* SrV10O15 (001) surface (Cmce, orthorhombic): r2SCAN+U adsorption energy of CO on a metal or metalloid ion -1.67 eV
* CsLaZnTe3 (Cmcm, orthorhombic): the study of doping limits (r2SCAN+rVV10, against HSE06's band edges) n-type doping limit below the conduction-band bottom 0.34 eV, p-type doping limit above the valence-band top 0.08 eV, lower doping limit 0.08 eV
* Y5ZrN6 (C2/m, monoclinic), C interstitial defect (C_i): r2SCAN binding energy of one added C atom -2.62 eV, volume that one added C atom takes up 13.1 Å³, change of the cell's net moment with one C atom added 0.00 μB
* SrCuScTe3 (Cmcm, orthorhombic): HSE06 calculated band gap 0.92 eV
* La3ScO6 (R-3, rhombohedral), Fe interstitial defect (Fe_i): r2SCAN, against HSE06's band edges defect's donor level, below the conduction-band bottom 1.58 eV, defect's acceptor level, above the valence-band top 4.69 eV, defect's deepest level, from the nearer band edge 2.32 eV
* TaRh (Pmma): r2SCAN, from the Fermi surface mean plasma frequency 5.18 eV
* VMoO2 (Pc): r2SCAN+U bulk modulus 153 GPa
* InZr3N2 (P63/mmc, hexagonal): r2SCAN shear modulus 103 GPa, Young's modulus 257 GPa